Simulation summary

Q: What does r²SCAN+rVV10 give for the chalcopyrite AgAlTe2(110)/SiC(110) [F-43m] interface?
A: The interface separation energy is 1.27 J/m^2, the closest atomic contact across the interface is 1.99 angstrom and the interfacial dipole is -0.37 eV.

Task: estimate the r²SCAN+rVV10 result for Ru(0001) on top of Mo2N(101) (remark: this method failed its lab check).
Answer: work of interfacial separation per unit area 4.13 J/m^2, work of adhesion (capped at twice the metal surface energy) 4.13 J/m^2 and equilibrium wetting angle θeq 74 °